DFT results

Crystal; Theory; Remark; Migration barrier of the pair of substitutional Nb and a vacancy on Ru sites (along [1-210]) [eV]; Migration barrier of the pair of substitutional Nb and a vacancy on Ru sites (along [10-1-1]) [eV]
Nb diffusion along the [1-210] symmetric tilt boundary with a (10-12) boundary plane in hcp Ru; DFT (PBEsol); the same calculation in r2SCAN missed its lab check; 2.53; 3.12